Calculated properties

At the HSEsol level, Ga2AlAs3 (space group Imm2) (-0.8% biaxial strain in the (001) plane) shows a calculated direct gap E_g,dir of 1.709 eV.